revPBE predicts that B33 ZrNi in Cmcm has a density of states within about 0.2 eV of the Fermi energy of 0.700 states/eV per atom and a Fermi-surface average of vF of 3.039 10⁵ m/s. rev-vdW-DF2 predicts that ZrTiAl₂Sb₂ in F222 has a ΔEf of -0.3 eV atom⁻¹. RPBE predicts that a GaAlP₂(112̄0) slab in R3m (slab thickness = 5.8 Å) has an electron affinity χ of 5.0 eV. HSE06@PBE predicts that CsKAgBiI₆ in F4̄3m has a calculated band-gap energy of 1.3 eV. PBEsol predicts that the (100) surface of CdBiS2Br in C2/m (6.6 Å film) has an electron affinity χ of 4.1 eV. PBE+rVV10L gives a delta-tungsten mononitride(112̄0) slab (slab thickness = 9.9 Å) an electron work function of 4.5 eV. Measurements on WN (phase not stated) find a work function of 5 eV (capacitor top electrode material). PBEsol gives a Ge₃SSeTe(112̄0) slab in P3m1 (slab thickness = 6.0 Å) an ionization energy of 4.7 eV. PBE predicts that an AlInGa₄P₄As₂(010) slab in Cm (slab thickness = 5.9 Å) has an electron affinity χ of 5.0 eV. PBEsol predicts that In3PSb2 in P3m1 has a c33 of 90.80 GPa, a c44 of 20.01 GPa, a polycrystalline Poisson's ratio ν (Hill average) of 0.301 and a calculated Vickers hardness (empirical relation) of 3.342 GPa. r2SCAN+D3(BJ) predicts that a 2D form of BiSbTe₃ in C2/m (thickness of 2 layers) has an electron affinity χ of 4.3 eV. LAK predicts that a neutral Ta antisite on the Zr site in ZrTaC₂ in P4/mmm (32-atom host supercell) has a density of states within about 0.4 eV of the Fermi energy of 0.243 states/eV per atom. PBEsol gives an In₂PSb(112̄0) slab in P3m1 (slab thickness = 4.4 Å) an ionization energy of 5.2 eV. PBE predicts that a Li₂CoTiO₄(010) slab in C2/m (slab thickness = 7.4 Å) (remark: doubtful) has a magnetization M of 0.4 Bohr magnetons per atom. PBE predicts that an As-for-Sn substitution in Au₂AgSn in P6̄m2 (site fraction 1/8) has a density of states within about 0.4 eV of the Fermi energy of 0.431 states/eV per atom. PBEsol predicts that SnGeCSi₅ in Amm2 has a mass per unit volume of 4.002 g/cm^3, an average nearest-neighbor distance ⟨dNN⟩ of 2.201 Å, a unit-cell edge length a of 3.596 Å, a b lattice parameter of 8.153 Å, a length of lattice vector c of 9.730 Å and an average distance from Ge to its 4 nearest neighbors of 2.599 Å. PBE gives Zr₆PtGa₂ in P6̄2m a unit-cell edge length a of 7.927 Å and a length of lattice vector c of 3.430 Å.